Relaxed structures from a DFT study of C on Hf's site near the interface of amorphous HfO2 on amorphous SiO2

They can include metastable forms and reference structures, such as a clean host or a free molecule. Learned potentials proposed many of the starting structures, and made any amorphous part.

A periodic cell (CHf39O150Si35, charge +2), relaxed in r2SCAN:
225
Lattice="11 0 0 0 11 0 0 0 24.3671" pbc="T T T"
O 6.98 3.821 0.018
Si 7.86 2.454 0.139
Hf 7.918 7.234 0.289
O 2.34 0.408 0.361
O 0.733 8.857 0.392
O 1.359 3.16 0.454
O 6.832 1.409 0.931
Hf 4.216 7.538 0.875
O 9.219 2.835 1.015
Hf 10.597 4.562 1.088
O 6.164 8.052 1.203
Hf 10.563 10.286 1.181
O 8.927 8.8 1.31
Hf 7.153 10.126 1.513
O 8.71 5.85 1.564
O 8.831 0.209 1.851
Hf 1.97 1.878 2.062
O 3.147 8.98 2.092
O 0.138 1.049 2.235
O 3.841 1.149 2.186
O 0.716 5.727 2.232
O 3.446 6.551 2.455
O 4.572 3.628 2.553
Hf 5.651 1.999 2.705
O 0.168 9.089 2.846
O 5.711 10.734 2.829
Hf 9.251 1.847 3.014
O 7.483 2.966 3.063
O 9.892 4.044 3.169
Hf 1.742 7.65 3.191
Hf 7.98 4.915 3.342
O 1.453 3.19 3.449
Hf 9.355 8.285 3.412
O 7.55 9.151 3.364
Hf 3.638 10.397 3.382
Hf 4.195 5.162 3.715
O 6.148 5.666 3.714
O 2.151 0.659 3.864
O 8.235 0.555 4.308
Hf 0.485 4.93 4.252
O 10.98 7.049 4.318
O 8.455 6.681 4.405
O 2.274 5.875 4.582
O 2.66 8.642 4.63
O 5.517 1.579 4.697
Hf 6.584 10.202 4.814
O 10.137 2.195 5.035
O 4.576 10.167 5.143
Hf 1.226 1.845 5.174
O 3.95 3.83 5.311
O 9.449 9.066 5.294
O 7.748 4.427 5.467
O 6.159 8.245 5.475
O 4.561 6.284 5.616
Hf 6.642 6.312 5.741
O 0.356 0.093 5.838
O 1.389 3.837 5.827
O 10.295 5.204 5.944
Hf 9.272 0.207 6.023
Hf 4.124 8.378 6.139
Hf 9.951 7.224 6.153
Hf 4.594 2.198 6.358
Hf 9.196 3.526 6.543
Hf 2.873 5.145 6.584
O 7.33 10.61 6.646
O 2.577 1.601 6.651
O 8.499 1.746 7.096
O 8.179 6.813 7.069
O 0.552 7.94 7.131
O 2.813 9.711 7.414
Hf 0.838 9.97 7.39
O 4.979 0.53 7.536
O 3.258 6.987 7.498
O 6.054 2.849 7.612
O 0.113 3.036 7.832
O 9.793 10.268 7.808
O 3.539 3.666 7.936
O 5.127 8.742 7.909
O 1.349 5.447 8.003
O 5.932 5.76 8.047
Hf 6.877 0.929 8.219
O 8.903 4.229 8.403
Hf 1.932 2.212 8.54
O 0.893 0.489 8.755
Hf 1.754 7.341 8.817
Hf 7.883 6.022 8.939
Hf 4.113 10.299 8.974
Hf 10.889 4.599 9.193
O 9.89 6.448 9.243
Hf 5.189 3.987 9.257
Hf 4.975 7.323 9.33
O 3.42 1.245 9.479
O 0.503 8.91 9.535
O 8.499 1.14 9.633
O 6.201 10.419 9.574
O 3.253 8.445 9.676
O 7.011 7.581 9.782
Hf 10.099 10.819 9.777
O 3.871 5.749 9.929
O 6.021 2.184 10.064
O 1.426 3.468 10.225
O 6.962 4.615 10.172
O 1.134 6.198 10.479
Hf 8.014 2.898 10.603
O 9.131 9.245 10.672
O 9.898 3.675 10.836
Hf 10.462 7.644 10.88
O 4.041 3.608 11.001
Hf 7.117 9.313 11.01
O 10.823 0.866 11.229
O 3.962 10.555 11.229
O 5.184 8.298 11.262
Hf 4.243 1.642 11.403
Hf 2.646 5.031 11.464
O 9 6.614 11.838
Hf 0.312 2.603 11.902
O 7.389 10.901 12.114
Si 4.232 9.268 12.178
O 2.401 1.884 12.317
O 7.89 2.442 12.459
O 0.427 7.802 12.548
O 5.467 1.547 12.905
Si 7.035 1.175 13.036
O 1.047 4.339 12.973
O 3.522 5.902 12.978
O 7.299 8.18 12.954
O 2.966 8.674 12.975
Si 8.427 7.011 13.279
O 5.271 9.712 13.373
Si 1.897 1.426 13.836
O 0.366 1.91 13.785
O 2.041 10.854 13.955
O 7.714 5.821 14.093
Si 0.106 7.577 14.11
Si 6.204 8.636 14.136
O 9.497 7.749 14.249
O 9.668 4.175 14.309
Si 2.344 9.338 14.337
Si 0.271 4.557 14.449
Si 4.338 6.031 14.366
O 5.39 7.286 14.405
O 7.46 0.886 14.552
O 5.064 4.597 14.598
O 0.488 6.134 14.686
O 2.841 2.183 14.878
O 0.991 8.668 14.887
Si 8.395 4.78 15.148
O 7.094 9.34 15.28
O 3.43 9.286 15.529
O 3.447 6.298 15.707
Si 7.66 10.828 15.73
O 7.219 3.825 15.759
O 0.728 3.856 15.825
Si 5.6 3.916 15.978
O 9.191 10.938 16.244
O 4.961 2.456 16.294
Si 3.412 2 16.383
O 9.039 5.565 16.403
O 3.093 0.5 16.854
O 0.303 1.42 16.899
O 6.748 0.258 16.977
Si 3.312 9.923 17.013
Si 0.904 2.935 17.14
O 5.024 4.843 17.205
Si 4.128 6.21 17.185
O 2.51 2.905 17.379
Si 9.967 0.676 17.467
O 5.228 7.37 17.465
O 4.685 9.805 17.789
O 2.236 9.076 17.87
Si 8.825 5.779 17.986
Si 6.107 10.396 18.158
O 9.139 1.849 18.255
O 2.981 6.497 18.294
O 7.445 6.494 18.298
O 0.175 3.497 18.478
O 10.012 6.712 18.525
O 6.98 9.072 18.51
Si 6.349 7.58 18.623
O 10.2 10.547 18.602
O 8.722 4.373 18.751
Si 2.437 7.892 18.971
Si 9.699 3.146 19.07
O 5.899 0.388 19.39
O 1.075 7.6 19.726
Si 10.518 7.315 19.924
O 5.792 7.312 20.121
O 3.46 8.439 20.105
Si 9.71 10.283 20.126
O 9.777 8.689 20.365
O 8.213 10.789 20.49
Si 6.878 0.69 20.613
O 7.213 2.255 20.657
O 9.692 2.944 20.696
O 10.695 0.132 21.085
O 10.262 6.233 21.114
Si 4.55 7.745 21.065
Si 8.337 2.937 21.591
O 3.865 6.437 21.729
O 6.002 0.373 21.932
O 7.83 4.422 21.978
O 5.091 8.857 22.137
Si 0.485 0.292 22.469
O 1.177 1.797 22.472
O 5.194 4.313 22.49
O 1.57 10.057 22.502
O 0.892 7.442 22.648
O 2.591 4.178 22.657
Si 10.495 6.606 22.677
Si 3.873 5.212 22.792
Si 5.58 10.189 22.893
O 8.392 2.087 23.002
Si 6.65 4.719 23.053
Si 2.058 2.826 23.34
O 9.267 7.469 23.262
Si 1.585 8.692 23.411
O 6.683 6.258 23.483
O 3.504 1.895 23.586
O 10.615 5.305 23.67
O 10.555 0.156 23.776
O 3.094 8.327 23.823
O 4.293 10.806 23.847
O 6.766 9.865 23.917
C 3.366 0.677 24.051
O 3.969 5.81 24.285

A periodic cell (CHf39O150Si35), relaxed in r2SCAN:
225
Lattice="11 0 0 0 11 0 0 0 24.3671" pbc="T T T"
O 7.018 3.792 0.045
Hf 7.995 7.382 0.1
O 5.223 9.961 0.127
Si 7.88 2.414 0.162
C 3.253 1.1 0.377
O 0.759 8.852 0.378
O 2.153 0.483 0.457
O 1.33 3.179 0.477
Hf 4.278 7.759 0.813
O 6.84 1.366 0.915
O 9.228 2.829 1.048
Hf 10.501 4.66 1.102
Hf 10.56 10.244 1.164
O 6.289 7.945 1.298
O 9.01 8.753 1.385
Hf 7.025 10.017 1.433
O 3.933 1.157 1.476
O 8.749 5.825 1.468
O 8.8 0.172 1.849
Hf 1.836 1.992 2.123
O 3.065 9.023 2.077
O 0.662 5.81 2.247
O 0.109 1.075 2.359
O 3.469 6.625 2.413
O 4.301 3.441 2.633
Hf 5.653 1.997 2.7
O 0.177 9.136 2.882
O 5.545 10.789 2.853
Hf 9.193 1.823 2.991
O 7.385 2.997 2.987
Hf 1.713 7.637 3.106
O 9.809 4.097 3.217
Hf 7.936 4.977 3.214
O 7.496 9.253 3.332
O 1.29 3.282 3.433
Hf 9.322 8.354 3.412
Hf 3.559 10.28 3.503
O 6.062 5.593 3.65
Hf 4.106 5.166 3.666
O 2.452 0.926 3.81
O 8.17 0.622 4.314
Hf 0.394 5.008 4.302
O 8.366 6.714 4.311
O 10.921 7.108 4.347
O 2.229 5.915 4.539
O 2.66 8.686 4.589
O 5.494 1.606 4.688
Hf 6.547 10.247 4.817
O 10.097 2.223 5.057
Hf 1.21 1.967 5.172
O 4.552 10.181 5.22
O 3.932 3.862 5.325
O 9.378 9.129 5.305
O 7.691 4.447 5.416
O 6.131 8.255 5.428
O 4.526 6.295 5.58
O 0.372 0.138 5.739
Hf 6.603 6.314 5.653
O 1.318 3.887 5.813
Hf 9.247 0.271 6.014
O 10.214 5.282 5.984
Hf 9.891 7.292 6.171
Hf 4.125 8.364 6.167
Hf 4.564 2.226 6.358
Hf 9.122 3.574 6.508
Hf 2.808 5.141 6.571
O 7.309 10.646 6.64
O 2.534 1.637 6.65
O 8.098 6.833 7.037
O 8.448 1.788 7.095
O 0.496 7.987 7.139
Hf 0.84 10.021 7.305
O 2.797 9.712 7.398
O 4.944 0.558 7.549
O 3.18 6.997 7.459
O 6.016 2.884 7.613
O 9.803 10.322 7.767
O 0.058 3.007 7.942
O 3.485 3.684 7.948
O 5.115 8.73 7.913
O 1.295 5.472 8.029
O 5.86 5.77 8.092
Hf 6.839 0.951 8.216
O 8.851 4.265 8.37
Hf 1.878 2.235 8.551
O 0.913 0.46 8.72
Hf 1.716 7.374 8.822
Hf 7.826 6.026 8.915
Hf 4.082 10.321 8.963
Hf 10.837 4.595 9.183
Hf 5.153 4.006 9.251
O 9.819 6.461 9.274
Hf 4.948 7.349 9.356
O 3.37 1.251 9.503
O 8.464 1.127 9.641
O 0.45 8.923 9.557
O 6.169 10.427 9.586
O 3.224 8.463 9.682
Hf 10.108 10.806 9.743
O 6.989 7.581 9.819
O 3.824 5.775 9.931
O 5.984 2.189 10.069
O 6.942 4.607 10.175
O 1.397 3.508 10.254
O 1.101 6.253 10.507
Hf 7.968 2.874 10.63
O 9.096 9.269 10.67
O 9.84 3.679 10.849
Hf 10.424 7.655 10.898
O 4.011 3.629 11.005
Hf 7.092 9.34 11.019
O 10.828 0.898 11.166
O 3.939 10.566 11.246
O 5.167 8.313 11.298
Hf 4.202 1.658 11.396
Hf 2.608 5.053 11.453
Hf 0.272 2.622 11.896
O 8.988 6.654 11.929
Si 4.207 9.286 12.198
O 7.348 10.893 12.185
O 2.367 1.886 12.32
O 7.845 2.427 12.496
O 0.372 7.897 12.576
O 5.414 1.558 12.917
O 1.037 4.351 12.965
O 3.504 5.906 12.981
O 7.28 8.225 13.025
O 2.939 8.684 12.99
Si 6.973 1.175 13.088
Si 8.413 7.068 13.359
O 5.223 9.736 13.412
Si 1.853 1.431 13.831
O 0.326 1.916 13.773
O 1.988 10.857 13.966
Si 0.08 7.617 14.131
O 7.724 5.876 14.198
Si 6.16 8.673 14.183
O 9.651 4.168 14.256
O 9.48 7.813 14.331
Si 0.25 4.569 14.426
Si 4.324 6.036 14.364
O 5.357 7.305 14.419
Si 2.325 9.351 14.353
O 7.337 0.915 14.635
O 5.074 4.61 14.591
O 0.449 6.149 14.652
O 2.803 2.181 14.876
O 0.996 8.66 14.938
Si 8.419 4.763 15.163
O 7.009 9.39 15.358
O 3.422 9.312 15.532
O 3.431 6.276 15.71
O 7.221 3.825 15.765
O 0.705 3.876 15.81
Si 7.617 10.865 15.811
Si 5.598 3.916 15.97
O 9.186 10.961 16.218
O 4.942 2.457 16.273
Si 3.386 2.009 16.375
O 9.182 5.428 16.421
O 3.061 0.518 16.872
O 0.288 1.442 16.888
Si 3.347 9.948 17.018
Si 0.882 2.958 17.129
O 6.857 0.285 17.169
O 5.029 4.833 17.201
Si 4.134 6.201 17.18
O 2.489 2.931 17.365
O 5.215 7.377 17.435
Si 9.948 0.699 17.456
O 4.757 9.866 17.704
O 2.331 9.082 17.921
Si 8.902 5.772 17.972
O 7.515 6.527 18.062
O 9.109 1.891 18.202
O 3.001 6.468 18.304
Si 6.136 10.367 18.272
O 0.149 3.508 18.474
O 10.083 6.707 18.523
Si 6.378 7.505 18.558
O 6.973 9.012 18.57
O 10.198 10.589 18.605
O 8.721 4.418 18.821
Si 2.55 7.884 19.008
Si 9.67 3.15 19.069
O 5.845 0.196 19.609
O 1.174 7.628 19.746
Si 10.623 7.305 19.92
O 5.87 7.07 20.033
O 3.641 8.383 20.105
Si 9.763 10.275 20.143
O 9.878 8.679 20.349
O 8.245 10.698 20.505
O 9.629 2.856 20.672
Si 6.875 0.492 20.805
O 7.132 2.078 20.809
Si 4.7 7.587 21.041
O 10.703 0.17 21.099
O 10.402 6.189 21.08
Si 8.307 2.834 21.615
O 3.905 6.336 21.675
O 7.808 4.327 21.958
O 5.407 8.543 22.148
O 6.193 0.054 22.201
Si 0.503 0.311 22.492
O 1.209 1.823 22.473
O 1.537 10.056 22.484
O 5.204 4.281 22.586
Si 10.673 6.543 22.646
O 1.063 7.367 22.643
O 2.619 4.207 22.736
Si 3.914 5.237 22.865
O 8.448 2.042 23.045
Si 6.684 4.681 23.074
Si 6.001 9.722 23.087
O 9.478 7.434 23.22
Si 2.047 2.854 23.371
O 6.802 6.226 23.432
Si 1.629 8.697 23.395
O 10.723 5.23 23.63
O 3.161 8.432 23.728
O 10.568 0.199 23.8
O 3.489 1.958 23.797
O 7.467 9.329 23.752
O 4.062 5.949 24.293

A periodic cell (CHf39O150Si35), relaxed in r2SCAN:
225
Lattice="11 0 0 0 11 0 0 0 24.3671" pbc="T T T"
O 3.304 2.623 0.03
O 6.863 3.549 0.058
Si 7.966 2.359 0.198
Hf 7.844 7.12 0.334
C 3.576 0.266 0.497
O 1.052 3.332 0.469
O 0.784 8.917 0.506
O 2.305 0.308 0.736
Hf 4.215 7.423 0.846
O 7.17 1.229 1.121
O 9.271 2.822 1.075
Hf 10.571 4.624 1.117
O 6.138 7.97 1.213
O 4.29 0.774 1.435
O 8.84 8.588 1.382
Hf 0.152 10.6 1.366
O 8.615 5.709 1.572
Hf 7.375 10.059 1.583
Hf 2.497 2.332 1.876
O 9.256 0.01 1.967
O 3.217 8.918 2.103
O 0.657 5.901 2.243
O 3.453 6.457 2.468
O 0.404 1.359 2.635
O 4.354 3.236 2.595
Hf 5.838 1.875 2.804
O 0.292 9.154 2.93
O 5.776 10.704 2.945
Hf 9.356 1.826 3.014
O 7.492 2.951 3.092
O 9.936 4.058 3.208
Hf 1.764 7.638 3.16
O 1.733 3.526 3.302
Hf 8.005 4.911 3.392
Hf 9.447 8.319 3.363
O 7.589 9.109 3.408
Hf 3.726 10.248 3.482
O 2.768 0.988 3.634
Hf 4.106 5.016 3.729
O 6.082 5.43 3.721
O 8.223 0.561 4.256
Hf 0.489 5.008 4.262
O 8.469 6.684 4.368
O 0.003 7.116 4.354
O 2.278 5.944 4.634
O 2.707 8.718 4.62
O 5.584 1.58 4.746
Hf 1.316 1.931 4.835
Hf 6.664 10.085 4.89
O 10.155 2.2 5.019
O 4.669 10.101 5.223
O 3.924 3.773 5.331
O 9.44 9.115 5.273
O 0.444 0.118 5.503
O 7.808 4.415 5.52
O 6.185 8.128 5.488
O 4.548 6.196 5.599
O 1.317 3.775 5.734
Hf 6.622 6.189 5.792
Hf 9.322 0.272 5.944
O 10.307 5.284 5.971
Hf 9.917 7.28 6.153
Hf 4.167 8.287 6.173
Hf 4.563 2.133 6.365
O 2.52 1.555 6.518
Hf 9.323 3.53 6.565
Hf 2.8 5.088 6.579
O 7.421 10.593 6.67
O 8.504 1.774 7.048
O 8.165 6.816 7.08
O 0.548 8.006 7.109
Hf 0.958 10.038 7.065
O 2.872 9.636 7.376
O 4.989 0.484 7.532
O 3.237 6.933 7.485
O 6.024 2.824 7.604
O 9.956 10.3 7.655
O 3.496 3.607 7.922
O 5.16 8.678 7.913
O 0.087 3.002 7.958
O 1.31 5.458 8.002
O 5.942 5.725 8.012
Hf 6.895 0.916 8.193
Hf 1.908 2.17 8.449
O 8.912 4.217 8.418
O 1.014 0.377 8.576
Hf 1.727 7.383 8.785
Hf 7.886 5.987 8.932
Hf 4.117 10.28 8.959
Hf 5.2 3.937 9.234
Hf 10.905 4.58 9.233
O 9.869 6.428 9.301
Hf 4.971 7.304 9.352
O 3.403 1.224 9.473
O 8.526 1.062 9.583
O 0.486 8.887 9.609
O 6.195 10.39 9.57
Hf 10.224 10.703 9.645
O 3.252 8.415 9.676
O 7.005 7.518 9.828
O 3.899 5.699 9.912
O 6.039 2.137 10.047
O 6.967 4.556 10.146
O 1.464 3.472 10.239
O 1.156 6.216 10.482
Hf 8.046 2.827 10.554
O 9.135 9.223 10.619
O 9.905 3.635 10.86
Hf 10.472 7.622 10.919
O 10.954 0.864 11.013
O 4.068 3.579 10.997
Hf 7.137 9.302 10.984
O 3.943 10.529 11.239
O 5.19 8.29 11.288
Hf 4.247 1.614 11.378
Hf 2.656 5.002 11.421
Hf 0.34 2.551 11.864
O 9.034 6.613 11.948
O 7.393 10.852 12.138
Si 4.24 9.261 12.2
O 2.43 1.867 12.336
O 7.92 2.382 12.419
O 0.436 7.872 12.584
O 5.482 1.53 12.886
Si 7.045 1.147 13.028
O 1.007 4.305 12.968
O 3.509 5.878 12.963
O 7.31 8.198 12.993
O 3.003 8.651 13.042
Si 8.449 7.058 13.364
O 5.265 9.73 13.401
O 0.348 1.814 13.728
Si 1.897 1.404 13.838
O 2.105 10.841 14.001
Si 0.124 7.61 14.137
O 7.727 5.902 14.224
Si 6.196 8.648 14.152
O 9.622 4.179 14.333
O 9.521 7.824 14.317
Si 0.231 4.557 14.425
Si 4.314 6.042 14.351
O 5.367 7.297 14.395
Si 2.4 9.329 14.404
O 7.466 0.884 14.559
O 5.05 4.616 14.61
O 0.457 6.134 14.66
O 2.783 2.21 14.899
O 1.046 8.648 14.949
Si 8.391 4.798 15.22
O 7.064 9.349 15.319
O 3.465 9.3 15.623
O 3.412 6.324 15.685
O 0.691 3.857 15.804
O 7.187 3.862 15.815
Si 7.589 10.852 15.772
Si 5.561 3.957 16.008
O 4.894 2.509 16.331
Si 3.348 2.031 16.405
O 9.085 10.964 16.391
O 9.096 5.51 16.488
O 3.025 0.526 16.866
O 0.204 1.474 16.948
O 6.597 0.296 16.955
Si 3.282 9.96 17.097
Si 0.833 2.981 17.151
O 4.991 4.91 17.212
Si 4.08 6.267 17.174
O 2.436 2.928 17.404
O 5.122 7.472 17.469
Si 9.875 0.76 17.568
O 2.198 9.091 17.927
Si 8.778 5.858 18.032
O 4.591 9.923 17.983
O 7.354 6.544 18.158
Si 6.062 10.459 18.211
O 9.041 1.972 18.29
O 2.922 6.5 18.282
O 0.1 3.587 18.471
O 6.946 9.123 18.48
O 9.892 6.871 18.579
Si 6.291 7.636 18.585
O 10.162 10.712 18.762
O 8.676 4.503 18.892
Si 2.411 7.883 19.009
Si 9.641 3.246 19.119
O 5.982 0.434 19.463
O 1.052 7.561 19.75
Si 10.487 7.386 19.984
O 5.799 7.363 20.106
O 3.435 8.403 20.154
Si 9.748 10.392 20.302
O 9.862 8.796 20.472
O 9.68 2.99 20.735
O 8.223 10.802 20.692
Si 6.871 0.68 20.761
O 7.202 2.245 20.802
O 10.178 6.29 21.139
Si 4.565 7.741 21.095
O 10.722 0.25 21.259
Si 8.364 2.925 21.683
O 3.946 6.414 21.762
O 5.925 0.355 22.034
O 7.799 4.368 22.129
O 5.107 8.838 22.188
O 5.11 4.2 22.5
Si 0.617 0.373 22.602
O 1.429 1.807 22.59
O 2.438 4.308 22.581
O 1.579 10.052 22.589
Si 10.356 6.686 22.711
O 0.762 7.495 22.726
Si 3.822 5.168 22.8
Si 5.499 10.169 23.008
O 8.509 2.031 23.061
Si 6.542 4.551 23.152
O 9.068 7.511 23.218
Si 2.036 3.019 23.486
Si 1.562 8.681 23.487
O 10.451 5.395 23.712
O 6.543 6.062 23.657
O 3.069 8.231 23.835
O 4.074 10.751 23.808
O 10.74 0.347 23.956
O 6.653 9.922 24.073
O 3.906 5.684 24.321

A periodic cell (CHf39O150Si35, charge +1, net moment 1 μB), relaxed in r2SCAN:
225
Lattice="11 0 0 0 11 0 0 0 24.3671" pbc="T T T"
O 5.025 10.293 0.021
C 4.102 0.254 0.139
O 3.089 2.551 0.115
O 6.877 3.749 0.059
Si 7.822 2.428 0.181
Hf 7.882 7.394 0.172
O 0.944 3.372 0.489
O 0.866 8.961 0.484
Hf 4.199 7.486 0.887
O 6.817 1.33 0.952
O 9.139 2.875 1.073
Hf 10.448 4.715 1.111
O 6.116 8.081 1.245
Hf 10.615 10.307 1.25
O 3.515 0.388 1.282
O 8.954 8.806 1.386
Hf 7.137 10.12 1.52
O 8.613 5.941 1.566
O 8.856 0.23 1.857
Hf 2.128 2.145 1.948
O 3.08 8.815 2.114
O 0.283 1.119 2.262
O 0.612 5.852 2.264
O 3.381 6.41 2.441
O 4.183 3.15 2.621
O 5.57 10.837 2.825
Hf 5.756 1.953 2.87
O 0.139 9.089 2.917
Hf 9.306 1.873 2.996
O 7.441 2.959 3.068
O 9.818 4.101 3.188
Hf 1.675 7.575 3.162
Hf 7.914 4.973 3.301
O 7.485 9.237 3.343
O 1.456 3.335 3.361
Hf 9.302 8.28 3.406
Hf 3.55 10.219 3.418
O 5.991 5.419 3.629
O 2.566 0.94 3.675
Hf 4.044 5.002 3.703
O 8.205 0.61 4.276
Hf 0.395 4.954 4.31
O 8.3 6.692 4.371
O 10.875 7.053 4.362
O 2.199 5.892 4.596
O 2.603 8.686 4.612
O 5.588 1.548 4.808
Hf 6.549 10.2 4.867
Hf 1.295 1.929 5.042
O 10.162 2.227 4.997
O 4.552 10.123 5.134
O 3.879 3.755 5.321
O 9.368 9.087 5.278
O 6.112 8.191 5.444
O 7.702 4.426 5.47
O 0.399 0.113 5.615
O 4.499 6.209 5.564
O 1.303 3.814 5.801
Hf 6.576 6.246 5.761
Hf 9.279 0.244 5.958
O 10.222 5.259 6
Hf 9.884 7.271 6.194
Hf 4.103 8.322 6.152
Hf 4.552 2.171 6.427
O 2.517 1.574 6.615
Hf 9.175 3.539 6.551
Hf 2.782 5.097 6.591
O 7.352 10.594 6.64
O 8.473 1.746 7.049
O 8.1 6.83 7.071
O 0.511 7.981 7.118
Hf 0.887 10.016 7.19
O 2.827 9.676 7.376
O 4.967 0.49 7.528
O 3.18 6.96 7.453
O 6.024 2.837 7.638
O 9.863 10.293 7.701
O 3.49 3.628 7.934
O 5.113 8.689 7.895
O 0.04 2.993 7.956
O 1.294 5.447 8.021
O 5.893 5.745 8.031
Hf 6.866 0.911 8.212
O 8.844 4.223 8.399
Hf 1.864 2.193 8.533
O 0.944 0.409 8.647
Hf 1.708 7.365 8.81
Hf 7.841 6.005 8.938
Hf 4.089 10.287 8.965
Hf 10.848 4.573 9.211
Hf 5.161 3.97 9.269
O 9.833 6.437 9.266
Hf 4.949 7.322 9.349
O 3.382 1.228 9.48
O 8.483 1.093 9.605
O 0.455 8.898 9.564
O 6.173 10.396 9.572
O 3.224 8.431 9.669
Hf 10.149 10.75 9.69
O 6.981 7.548 9.822
O 3.854 5.728 9.914
O 5.997 2.155 10.075
O 1.412 3.48 10.244
O 6.933 4.585 10.171
O 1.115 6.229 10.499
Hf 7.988 2.847 10.598
O 9.101 9.242 10.637
O 9.854 3.658 10.857
Hf 10.437 7.638 10.904
O 4.021 3.596 11.006
Hf 7.103 9.316 11.014
O 10.877 0.883 11.078
O 3.932 10.539 11.238
O 5.165 8.295 11.286
Hf 4.212 1.625 11.396
Hf 2.617 5.023 11.454
Hf 0.286 2.581 11.892
O 9.003 6.635 11.931
Si 4.216 9.267 12.2
O 7.363 10.879 12.154
O 2.381 1.874 12.323
O 7.872 2.406 12.463
O 0.385 7.925 12.568
O 5.436 1.539 12.907
O 1.034 4.328 12.957
O 3.507 5.891 12.972
O 7.292 8.214 13.01
O 2.964 8.663 13.016
Si 7 1.159 13.063
Si 8.428 7.062 13.36
O 5.244 9.73 13.398
Si 1.871 1.421 13.838
O 0.33 1.865 13.758
O 2.056 10.854 13.981
Si 0.095 7.636 14.124
O 7.731 5.884 14.207
Si 6.176 8.663 14.173
O 9.652 4.175 14.279
O 9.493 7.824 14.321
Si 0.251 4.58 14.418
Si 4.324 6.037 14.357
O 5.363 7.301 14.405
Si 2.361 9.344 14.378
O 7.397 0.898 14.6
O 5.072 4.613 14.594
O 0.461 6.16 14.62
O 2.792 2.209 14.881
O 1.014 8.669 14.941
Si 8.417 4.772 15.181
O 7.029 9.377 15.346
O 3.448 9.306 15.571
O 3.431 6.296 15.701
O 7.218 3.834 15.779
O 0.715 3.908 15.808
Si 7.615 10.861 15.798
Si 5.593 3.933 15.981
O 4.928 2.479 16.29
O 9.157 10.962 16.298
Si 3.374 2.029 16.381
O 9.159 5.453 16.444
O 3.047 0.531 16.859
O 0.256 1.496 16.873
Si 3.32 9.964 17.047
O 6.761 0.299 17.091
Si 0.873 2.997 17.132
O 5.031 4.868 17.202
Si 4.13 6.232 17.173
O 2.478 2.945 17.378
O 5.202 7.418 17.44
Si 9.949 0.742 17.487
O 4.682 9.893 17.836
O 2.272 9.097 17.92
Si 8.873 5.802 17.992
O 7.482 6.547 18.108
O 9.102 1.915 18.262
O 2.995 6.497 18.299
Si 6.111 10.407 18.251
O 0.141 3.545 18.481
O 10.044 6.753 18.54
Si 6.36 7.558 18.564
O 6.967 9.063 18.556
O 10.291 10.671 18.65
O 8.712 4.451 18.853
Si 2.507 7.9 19
Si 9.671 3.192 19.101
O 5.917 0.292 19.569
O 1.15 7.608 19.761
Si 10.587 7.356 19.928
O 5.845 7.168 20.059
O 3.573 8.421 20.119
Si 9.84 10.351 20.174
O 9.884 8.752 20.352
O 8.333 10.829 20.526
Si 6.946 0.612 20.743
O 9.647 2.936 20.723
O 7.155 2.198 20.79
Si 4.647 7.648 21.041
O 10.31 6.296 21.128
O 10.816 0.163 21.173
Si 8.312 2.921 21.65
O 3.888 6.405 21.724
O 7.779 4.393 22.043
O 6.241 0.16 22.137
O 5.322 8.658 22.153
O 5.127 4.276 22.518
Si 0.604 0.365 22.561
O 1.276 1.874 22.585
O 1.71 10.166 22.643
O 2.436 4.32 22.651
Si 10.52 6.727 22.679
O 0.919 7.549 22.691
Si 3.818 5.206 22.81
Si 5.977 9.849 22.982
O 8.414 2.079 23.066
Si 6.579 4.677 23.104
O 9.279 7.607 23.203
O 3.912 0.963 23.508
Si 1.873 3.063 23.488
O 6.666 6.213 23.544
Si 1.671 8.754 23.474
O 10.552 5.445 23.689
O 3.186 8.346 23.809
O 10.682 0.242 23.876
O 7.282 9.452 23.852
O 3.951 5.76 24.31
